First-principles data

Formula & Space group & Functional & Remark & Highest Γ-point phonon frequency [1/cm] \\
\hline
Al1 Ba2 O5 Sc1 & Imma & MACE-MPA-0 (machine-learned potential) & without LO-TO splitting & 804 \\